Q: What does DD-RSH-CAM give for lithium-site sodium (Na_Li) (site 2 of 3) in Li₇TaO₆ (R3, rhombohedral) (on 1 of 14 sublattice sites)?
A: The calculated widest gap near the Fermi level is 8.152 eV and the calculated gap between filled and empty levels is 8.152 eV.

Task: estimate the hybrid DFT (HSE06) result for silver-site lead (Pb_Ag) in AgNO₃ (P2₁2₁2, orthorhombic) (on 1 of 8 sublattice sites).
Answer: calculated widest gap near the Fermi level 3.305 eV and calculated gap between filled and empty levels 0.000 eV

Task: estimate the DD-RSH-CAM result for a neutral mercury vacancy defect (v_Hg) (site 4 of 4) in ordered Mg₀.₁₂₅Hg₀.₅Zn₀.₃₇₅S (P3m1, trigonal) (48-atom host supercell) (remark: doubtful: the run may have ended in a false, metastable or unconverged electronic or spin state).
Answer: calculated widest gap near the Fermi level 1.009 eV, calculated gap between filled and empty levels 0.000 eV, net spin moment of the cell 0.001 μB and largest spin moment on one atom 0.079 μB

Q: What does DD-PBE0 give for Ba substituting for Rb (5-fold site) in RbSO2H (C2/m) (1 in 8)?
A: The calculated widest gap near the Fermi level is 3.880 eV, the calculated gap between filled and empty levels is 3.880 eV, the net spin moment of the cell is 1 μB and the largest spin moment on one atom is 0.385 μB.

Q: What does hybrid DFT (HSE06) give for Pb₃Sn₂SeTe₄ (Cm, monoclinic)?
A: The calculated widest gap near the Fermi level is 0.640 eV and the calculated gap between filled and empty levels is 0.640 eV.

Task: estimate the DFT (r2SCAN) result for N substituting for O (site 2 of 3) in BaSn2O3 (Pca21) (1 in 12).
Answer: calculated widest gap near the Fermi level 1.085 eV

Q: What does hybrid DFT (HSE06) give for a neutral Hg-on-Mn antisite in HgMnO3 (R-3) (40-atom cell) (remark: doubtful)?
A: The calculated widest gap near the Fermi level is 1.154 eV.

Q: What does r²SCAN0 give for Zn₃S₂Te (R3m, rhombohedral)?
A: The calculated widest gap near the Fermi level is 2.286 eV and the calculated gap between filled and empty levels is 2.286 eV.

Task: estimate the HSE06+D3(BJ) result for ordered In₀.₃₇₅Ga₀.₆₂₅Se₀.₅S₀.₅ (P1, triclinic).
Answer: calculated widest gap near the Fermi level 1.778 eV and calculated gap between filled and empty levels 1.778 eV

Task: estimate the DFT (LDA) result for sulfur-site chlorine (Cl_S) (site 4 of 4) in RbIn₅S₈ (C2/m, monoclinic) (on 1 of 16 sublattice sites).
Answer: calculated widest gap near the Fermi level 1.041 eV and calculated gap between filled and empty levels 0.000 eV

Task: estimate the r²SCAN+rVV10 result for Cd substituting for Cu (site 1 of 2) in Cu2NiSnO4 (P2/m) (1 in 8) (remark: doubtful: the moment doesn't fit the electron count, so bands are partly filled on this k-mesh).
Answer: calculated widest gap near the Fermi level 0.606 eV and calculated gap between filled and empty levels 0.000 eV

Q: What does GW (G₀W₀@r²SCAN) give for a neutral copper vacancy defect (v_Cu) in CuAuF₅ (C2/c, monoclinic) (28-atom host supercell) (remark: doubtful)?
A: The calculated widest gap near the Fermi level is 1.440 eV.

Task: estimate the DFT (r2SCAN) result for ordered AlP₀.₅As₀.₂₅Sb₀.₂₅ (Amm2, orthorhombic).
Answer: calculated widest gap near the Fermi level 0.781 eV and calculated gap between filled and empty levels 0.781 eV

Q: What does PBE0 give for oxygen-site fluorine (F_O) in Ba₂MnWO₆ (I4/mmm, tetragonal) (on 1 of 18 sublattice sites) (remark: not the ground state)?
A: The calculated widest gap near the Fermi level is 1.825 eV, the calculated gap between filled and empty levels is 0.000 eV, the net spin moment of the cell is 14 μB and the largest spin moment on one atom is 4.323 μB.

Task: estimate the DFT-PBEsol result for selenium-site phosphorus (P_Se) in Sr₃SeTe₂ (C2/m, monoclinic) (on 1 of 5 sublattice sites).
Answer: calculated widest gap near the Fermi level 1.488 eV and calculated gap between filled and empty levels 0.000 eV

Task: estimate the hybrid DFT (HSE06) result for Pb₄Hf₂Ti₂SeO₁₁ (P1, triclinic) (pair arrangement: intermediate).
Answer: calculated widest gap near the Fermi level 3.119 eV, calculated gap between filled and empty levels 3.119 eV and interaction energy of the pair (negative for attraction) -1.008 eV

Task: estimate the DFT-PBEsol result for Cd₃Zn₃S₅Se (P1, triclinic).
Answer: calculated widest gap near the Fermi level 0.971 eV and calculated gap between filled and empty levels 0.971 eV

Task: estimate the hybrid DFT (HSE06) result for cesium-site rubidium (Rb_Cs) (site 1 of 2) in Cs₃ReO₄ (I4̄2m, tetragonal) (on 1 of 12 sublattice sites).
Answer: calculated widest gap near the Fermi level 3.113 eV and calculated gap between filled and empty levels 3.113 eV

Task: estimate the hybrid DFT (HSE06) result for Li substituting for Pt in half-Heusler TiPtGe (F-43m) (1 in 8).
Answer: calculated widest gap near the Fermi level 0.853 eV, calculated gap between filled and empty levels 0.000 eV, net spin moment of the cell 0.996 μB and largest spin moment on one atom 0.119 μB

Task: estimate the mBEEF result for P substituting for S (5-fold site) in Ba6ZrS8 (Fm-3m) (1 in 16).
Answer: calculated widest gap near the Fermi level 1.850 eV and calculated gap between filled and empty levels 0.000 eV

Q: What does hybrid DFT (HSE06) give for a neutral Li interstitial in K2PdO2 (Cmc21) (30-atom cell) (remark: doubtful)?
A: The calculated widest gap near the Fermi level is 1.654 eV.

Q: What does B3PW91 give for In4P3Sb (Amm2)?
A: The calculated widest gap near the Fermi level is 0.892 eV and the calculated gap between filled and empty levels is 0.892 eV.

Q: What does hybrid DFT (HSE06) give for a neutral mercury vacancy defect (v_Hg) (next to 4 Se) in ordered Cd₀.₆₂₅Hg₀.₃₇₅Se₀.₇₅Te₀.₂₅ (P1, triclinic) (32-atom host supercell)?
A: The calculated widest gap near the Fermi level is 0.968 eV and the calculated gap between filled and empty levels is 0.000 eV.

Q: What does rSCAN give for Ga₂AlP₃ (Cc, monoclinic)?
A: The calculated widest gap near the Fermi level is 1.931 eV and the calculated gap between filled and empty levels is 1.931 eV.